Computed values

[DFT (PBEsol)] α-cristobalite SiO2(101) slab bearing 4.9 single silanols (≡Si-OH) per square nanometer of surface, band of the symmetric Si-Cl stretch of Cl bonded to Si (mixed with the motion of the slab's own bonds; skeletal bend at Si bonded to three Cl and O; one mode per cell) at the reacting site after the step O-H* + Si(nPr)Cl3 → O-SiCl3* + C3H8, in-plane cell area of 1.6 nm² (remark: the product may have lower forms): bond length averaged over the stretching bonds = 2.031 Å
[rev-vdW-DF2] Si(001)-(2×1) slab with the remaining surface sites passivated by hydrogen, band of the antisymmetric Si-H stretch of SiH3 bonded to Ge (2 modes per cell) at the reacting site after the step SiH4(g) → SiH3* + H* (at the two atoms of one dimer (bare Ge and bare Ge)), in-plane cell area of 2.4 nm² (remark: the product may have lower forms): bond length averaged over the stretching bonds = 1.496 Å